DFT results

Crystal & Case & Functional & Remark & Li–O distance [angstrom] \\
\hline
gaseous Li(OH)⁻ & doublet, anion of: hydroxolithium & ωB97X-D3(BJ) & more diffuse functions might bind the anion more & 1.636 \\